Calculated properties

1. HfZr₃CN₃ (space group Pm-3m): HSEsol average DOS within approximately ±0.2 eV of the Fermi level 0.223 states/eV per atom